With HSE06, we obtain for interstitial O near the interface of amorphous Al2O3 on amorphous InGaZnO4 (0.5 Å into the amorphous InGaZnO4 from interface 1, bonded to 1 O at charge +2, bonded to 2 Ga + 1 Zn at charge -2) (remark: one site in one model; this method missed its lab check) an isotropic O-17 hyperfine coupling of the atom with the most spin (charge state +2) of -47.5 MHz.

Calculations on an O vacancy with added 2 F near the interface of amorphous HfO2 on amorphous In2O3 (6.5 Å into the amorphous In2O3 from interface 1) with HSE06 (remark: one site in one model; this method missed its lab check) yield an isotropic O-17 hyperfine coupling of the atom with the most spin (charge state +1) of -37.3 MHz.